Calculated properties

[r2SCAN] Nb₃Rh₇ (No. 2), neutral N interstitial, supercell of 30 atoms, under niobium-rich conditions: defect formation energy = -0.20 eV
[r2SCAN+D3(BJ)-ATM] Al₂CO (No. 115), neutral C vacancy, pure-element reservoirs, 32-atom supercell: defect formation energy = 3.14 eV
[PBEsol+DMFT] In2CuCl2Br2 (I4/mmm): largest lasting moment of a d shell in the paramagnet = 0.003 μB, largest instantaneous moment of a d shell = 0.155 μB, mass enhancement of the quasiparticles = 1.000
[LDA] ZnBr₂, neutral Br vacancy in a sheet, supercell of 36 atoms, under zinc-rich conditions (remark: doubtful: it includes the strain energy of another functional's geometry): defect formation energy = 2.62 eV
[HSE06] YB (No. 63), neutral Y vacancy, 36-atom supercell: density of states within about 0.4 eV of the Fermi level = 0.515 states/eV per atom
[HISS+SOC] LiNbO3-type ZnTiO₃ (No. 161): calculated widest gap near the Fermi level = 5.372 eV, calculated gap between filled and empty levels = 5.372 eV; vs experiment: ZnTiO3 (R-3): band gap = 3.06 eV
[r2SCAN] RhNi4 (I4/m), (100) surface, 8.4 Å film: net moment = 0.85 μB/atom
[LDA] SnZrBr₆ (No. 12), Sb-for-Sn substitution, sublattice concentration 1/4 (remark: doubtful): calculated widest gap near the Fermi level = 1.185 eV
[EAM (force field)] FePdPt₃ (No. 8): volume = 14.0 Å³/atom
[PET-OMat-S (machine-learned potential)] Cs₂WBr₆(110) (No. 225), slab thickness = 11.2 Å: surface energy = 0.06 J/m2
[PBEsol] BaTi2Nb2O6 (P4/mmm), neutral O interstitial, 33-atom cell, from the pure elements: defect formation energy = -3.38 eV
[HSE06] Pd₂Ga₂Al(0001) (No. 164), slab thickness = 10.3 Å: work function = 4.29 eV
[WC] SnGe3Si6 (Cm), neutral Si vacancy (site 6 of 6), 30-atom cell, from the pure elements (remark: doubtful: it includes the strain energy of another functional's geometry): defect formation energy = 2.48 eV
[PBEsol] SrCaO4 (C2/m) (remark: without LO-TO splitting): top optical phonon = 923 cm-1
[HSE06] MoO₂Cl₂ (No. 9), 2D sheet, thickness 1 layer: electron affinity = 5.70 eV
[HSE06] TaMoSe₄, 2D sheet: work function = 5.64 eV